DFT results

Calculations on the cubic PaN(111)/hexagonal TiB<sub>2</sub>(0001) interface with r²SCAN+rVV10 yield a work of separation of 5.41 J m⁻², a shortest distance across the interface of 2.42 Å and a work function difference (film minus the substrate) of -2.98 eV.

With r²SCAN+rVV10, we obtain for Pm-3m SrTiO3(100) on P63/mmc MoSe2(0001) a work of separation of 0.517 J m⁻², a shortest distance across the interface of 2.92 Å and an interfacial dipole of 0.291 eV.

Calculations on P4/nmm ThOS(001) on P4/nmm LaOCl(001) with r²SCAN+rVV10 yield a work of separation of 1.12 J m⁻², a shortest distance across the interface of 2.94 Å and an interfacial dipole of 0.160 eV.

Calculations on the rhombohedral PtCoO<sub>2</sub>(0001)/TiO<sub>2</sub>(101) [I4<sub>1</sub>/amd] interface with r²SCAN+rVV10 (remark: this method failed a lab check: work of separation) yield a work of separation of 2.46 J m⁻².